Simulation summary

compound & space group & case & method & result \\
\hline
NbO₂ & I4₁/amd & ε_[001] = -1.5%, uniaxial & MACE-MPA-0 (machine-learned potential) & strain energy per atom 1.372 meV atom⁻¹; uniaxial stress (tension positive) -2.256 GPa \\
Bi₂Te₃ & R3̄m & -2.25% biaxial strain parallel to (0001), zero out-of-plane strain & PBE+D3(BJ) & strain energy per atom 11.66 meV atom⁻¹; average in-plane normal stress (+ tensile, − compressive) -2.441 GPa \\
SnSi5Ge6 & P3m1 & +3% biaxial strain in the (0001) plane, other dimensions held & r2SCAN meta-GGA & strain energy per atom 22.67 meV atom⁻¹; average in-plane normal stress (+ tensile, − compressive) 5.087 GPa \\
SnCSi6 & P-42m & +0.75% uniaxial strain along [001] & RPBE & strain energy per atom 0.321 meV atom⁻¹; uniaxial stress (tension positive) 0.764 GPa \\
Mo₃TiN₄ & P6̄m2 & (0001) biaxial strain, ε = -0.75% & PET-OMat-S (machine-learned potential) & strain energy per atom 2.344 meV atom⁻¹; average in-plane normal stress (+ tensile, − compressive) -5.106 GPa \\
ordered In₀.₅Ga₀.₅AlO₃ & R3 & (0001) biaxial strain, ε = +1.5% & SevenNet-0 (machine-learned potential) & strain energy per atom 5.859 meV atom⁻¹; average in-plane normal stress (+ tensile, − compressive) 6.042 GPa \\
M'-type TaGdO₄ & - & (100) biaxial strain, ε = +1.5% & SevenNet-l3i5 (machine-learned potential) & strain energy per atom 3.977 meV atom⁻¹; average in-plane normal stress (+ tensile, − compressive) 3.178 GPa \\
GaInNAs & P3m1 & ε = +2.4% along [112̄0], all other strain components zero & MACE-MPA-0 (machine-learned potential) & strain energy per atom 3.626 meV atom⁻¹; uniaxial stress (tension positive) 2.399 GPa \\